Computed values

At the r2SCAN, with a whole hole level, KCu2H3P2O8F2 (C2/m) shows an absorption cross-section at the first O K-edge peak with a full core hole of 0.164 Mb, a photon energy of the first O K-edge NEXAFS peak (FCH) of 530.99 eV, an energy of the first inflection in the oxygen K-edge XANES in the full core-hole (FCH) approximation of 530.6 eV and an O K-edge XANES main peak position with a full core hole of 536.8 eV.
According to r2SCAN, with a whole hole, quadruple perovskite SrCu3Sn4O12 has an absorption cross-section at the first O K-edge peak with a full core hole of 0.261 Mb, a photon energy of the first O K-edge NEXAFS peak (FCH) of 530.1 eV, an energy of the first inflection in the oxygen K-edge XANES in the full core-hole (FCH) approximation of 529.7 eV and an O K-edge XANES main peak position with a full core hole of 535.3 eV.